When Ba2MgF6 (P-3m1) is calculated with an optimally tuned hybrid (PBE-based, with a spin-orbit correction), the min. direct gap minus Eg (optimally tuned hybrid DFT) is 0.21 eV.
When the potassium sodium aluminum sulfide KNaAl₂S₄ (P2₁, #4) is calculated with an optimally tuned hybrid (PBE-based), the min. direct gap minus Eg (optimally tuned hybrid DFT) is 0.00 eV, the tuned amount of Fock exchange in the short range is 38.2 % and the spatial spread of the Wannier orbital on which the hybrid functional is tuned is 1.98 Å².
When calcium carbonate (CaCO₃) (P2₁2₁2₁, #19) is calculated with an optimally tuned hybrid (PBE-based), the min. direct gap minus Eg (optimally tuned hybrid DFT) is 0.00 eV, the tuned amount of Fock exchange in the short range is 44.0 % and the spatial spread of the Wannier orbital on which the hybrid functional is tuned is 3.23 Å².
When CdGaAlS4 (I-4) is calculated with an optimally tuned hybrid (PBE-based, with a spin-orbit correction), the min. direct gap minus Eg (optimally tuned hybrid DFT) is 0.00 eV.
We ran an optimally tuned hybrid (PBE-based, with a spin-orbit correction) on Rb₂Ge₂O₃ (I2₁3, #199) and found that its min. direct gap minus Eg (optimally tuned hybrid DFT) is 0.01 eV.
We ran an optimally tuned hybrid (PBE-based, with a spin-orbit correction) on ordered Mg₀.₂₅Zn₀.₇₅Te (I4̄2m, #121) and found that its min. direct gap minus Eg (optimally tuned hybrid DFT) is 0.00 eV.
When the potassium gold sulfide KAuS₂ (P4/mbm, #127) is calculated with an optimally tuned hybrid (PBE-based, with a spin-orbit correction), the min. direct gap minus Eg (optimally tuned hybrid DFT) is 0.38 eV.
When the rubidium copper indium iodide Rb₂CuInI₆ (P1, #1) is calculated with an optimally tuned hybrid (PBE-based, with a spin-orbit correction), the min. direct gap minus Eg (optimally tuned hybrid DFT) is 0.08 eV.